Simulation summary

| Compound | Symmetry | Case | Functional | Remark | Result |
|---|---|---|---|---|---|
| Ba2SrCa3Te6 | C2/m | conduction-band electrons | r2SCAN + SOC | - | absolute Seebeck coefficient S(T = 900 K) at doping level N = 1e+18 cm⁻³ -629 μV K⁻¹; absolute Seebeck coefficient S(T = 900 K) at doping level N = 1e+19 cm⁻³ -431 μV K⁻¹; absolute Seebeck coefficient S(T = 900 K) at doping level N = 1e+20 cm⁻³ -238 μV K⁻¹; absolute Seebeck coefficient S(T = 900 K) at doping level N = 1e+21 cm⁻³ -79 μV K⁻¹ |
| Na2Pt(OH)6 | P-3 | p-type transport | r2SCAN + SOC | The holes are so heavy that they may hop rather than move in bands, which the calculation assumes | absolute Seebeck coefficient S(T = 900 K) at doping level N = 1e+18 cm⁻³ 837 μV K⁻¹; absolute Seebeck coefficient S(T = 900 K) at doping level N = 1e+19 cm⁻³ 639 μV K⁻¹; absolute Seebeck coefficient S(T = 900 K) at doping level N = 1e+20 cm⁻³ 440 μV K⁻¹; absolute Seebeck coefficient S(T = 900 K) at doping level N = 1e+21 cm⁻³ 238 μV K⁻¹ |
| Sc2S3 | C2/c | conduction-band electrons | r2SCAN + SOC | - | absolute Seebeck coefficient S(T = 900 K) at doping level N = 1e+18 cm⁻³ -668 μV K⁻¹; absolute Seebeck coefficient S(T = 900 K) at doping level N = 1e+19 cm⁻³ -471 μV K⁻¹; absolute Seebeck coefficient S(T = 900 K) at doping level N = 1e+20 cm⁻³ -281 μV K⁻¹; absolute Seebeck coefficient S(T = 900 K) at doping level N = 1e+21 cm⁻³ -115 μV K⁻¹ |
| Cu2In2Se3S | C2 | conduction-band electrons | r2SCAN + SOC | The undoped crystal's own electrons and holes change the coefficient by 10 μV/K or more up to 10¹⁸ per cm³ at 600 K and up to 10¹⁹ at 900 K, and the second set's often at heavier doping and lower temperature too. Those values hang on the gap, and on giving electrons and holes the same relaxation time. r2SCAN usually makes a gap too narrow. HSE06 gives these bands a gap of 0.85 eV | absolute Seebeck coefficient S(T = 900 K) at doping level N = 1e+18 cm⁻³ -81 μV K⁻¹; absolute Seebeck coefficient S(T = 900 K) at doping level N = 1e+19 cm⁻³ -102 μV K⁻¹ |
| Ba2HfTe2S2 | I4/mmm | conduction-band electrons | HSE06 + SOC | - | absolute Seebeck coefficient S(T = 900 K) at doping level N = 1e+18 cm⁻³ -219 μV K⁻¹; absolute Seebeck coefficient S(T = 900 K) at doping level N = 1e+19 cm⁻³ -325 μV K⁻¹; absolute Seebeck coefficient S(T = 900 K) at doping level N = 1e+20 cm⁻³ -147 μV K⁻¹ |
| BaAu2GeSeS3 | P1 | conduction-band electrons | HSE06 + SOC | - | absolute Seebeck coefficient S(T = 900 K) at doping level N = 1e+18 cm⁻³ -562 μV K⁻¹; absolute Seebeck coefficient S(T = 900 K) at doping level N = 1e+19 cm⁻³ -367 μV K⁻¹; absolute Seebeck coefficient S(T = 900 K) at doping level N = 1e+20 cm⁻³ -190 μV K⁻¹; absolute Seebeck coefficient S(T = 900 K) at doping level N = 1e+21 cm⁻³ -73 μV K⁻¹ |
| SnGe2F6 | C2/c | holes | HSE06 + SOC | - | absolute Seebeck coefficient S(T = 900 K) at doping level N = 1e+18 cm⁻³ 756 μV K⁻¹; absolute Seebeck coefficient S(T = 900 K) at doping level N = 1e+19 cm⁻³ 558 μV K⁻¹; absolute Seebeck coefficient S(T = 900 K) at doping level N = 1e+20 cm⁻³ 359 μV K⁻¹; absolute Seebeck coefficient S(T = 900 K) at doping level N = 1e+21 cm⁻³ 160 μV K⁻¹ |
| NaBa4CuO4(CO3)2 | I-42m | conduction-band electrons | HSE06 + SOC | - | absolute Seebeck coefficient S(T = 900 K) at doping level N = 1e+18 cm⁻³ -672 μV K⁻¹; absolute Seebeck coefficient S(T = 900 K) at doping level N = 1e+19 cm⁻³ -474 μV K⁻¹; absolute Seebeck coefficient S(T = 900 K) at doping level N = 1e+20 cm⁻³ -275 μV K⁻¹; absolute Seebeck coefficient S(T = 900 K) at doping level N = 1e+21 cm⁻³ -82 μV K⁻¹ |
| Ga3AsS3 | Cm | p-type transport | HSE06 + SOC | - | absolute Seebeck coefficient S(T = 900 K) at doping level N = 1e+18 cm⁻³ 665 μV K⁻¹; absolute Seebeck coefficient S(T = 900 K) at doping level N = 1e+19 cm⁻³ 467 μV K⁻¹; absolute Seebeck coefficient S(T = 900 K) at doping level N = 1e+20 cm⁻³ 270 μV K⁻¹; absolute Seebeck coefficient S(T = 900 K) at doping level N = 1e+21 cm⁻³ 80 μV K⁻¹ |
| Y2CH2 | P-3m1 | p-type transport | r2SCAN + SOC | The undoped crystal's own electrons and holes change the coefficient by 10 μV/K or more up to 10²⁰ per cm³ at 300 K, up to 10²⁰ at 600 K and up to 10²⁰ at 900 K, and the second set's often at heavier doping and lower temperature too. Those values, of which some even have their sign reversed, hang on the overlap, and on giving electrons and holes the same relaxation time. r2SCAN can close a real gap. HSE06 gives these bands no gap | absolute Seebeck coefficient S(T = 900 K) at doping level N = 1e+18 cm⁻³ -45 μV K⁻¹; absolute Seebeck coefficient S(T = 900 K) at doping level N = 1e+19 cm⁻³ -44 μV K⁻¹; absolute Seebeck coefficient S(T = 900 K) at doping level N = 1e+20 cm⁻³ -33 μV K⁻¹; absolute Seebeck coefficient S(T = 900 K) at doping level N = 1e+21 cm⁻³ 26 μV K⁻¹ |
| La2CuAlS5 | Cmc21 | conduction-band electrons | r2SCAN + SOC | - | absolute Seebeck coefficient S(T = 900 K) at doping level N = 1e+18 cm⁻³ -620 μV K⁻¹; absolute Seebeck coefficient S(T = 900 K) at doping level N = 1e+19 cm⁻³ -423 μV K⁻¹; absolute Seebeck coefficient S(T = 900 K) at doping level N = 1e+20 cm⁻³ -229 μV K⁻¹; absolute Seebeck coefficient S(T = 900 K) at doping level N = 1e+21 cm⁻³ -68 μV K⁻¹ |
| Na2CrO4 | Cmcm | conduction-band electrons | r2SCAN + SOC | - | absolute Seebeck coefficient S(T = 900 K) at doping level N = 1e+18 cm⁻³ -848 μV K⁻¹; absolute Seebeck coefficient S(T = 900 K) at doping level N = 1e+19 cm⁻³ -649 μV K⁻¹; absolute Seebeck coefficient S(T = 900 K) at doping level N = 1e+20 cm⁻³ -451 μV K⁻¹; absolute Seebeck coefficient S(T = 900 K) at doping level N = 1e+21 cm⁻³ -254 μV K⁻¹ |